DFT results

Q: What does r2SCAN ΔSCF on r2SCAN+rVV10 geometries give for a surface Al atom (bonded to 3 O, and to C of the adsorbate; 0.2 Å above the adsorbate-free surface's top heavy atom) beside intact adsorbed CO on pristine (0001) facet of α-phase Al$_2$O$_3$ (θ = 0.73 nm⁻²) (remark: its calibration, in a metal, may not carry over)?
A: The binding energy E$_b$ of the aluminum 2p3/2 level with respect to the vacuum level of the surface without adsorbates (calibrated to one measured line) is 78.80 eV.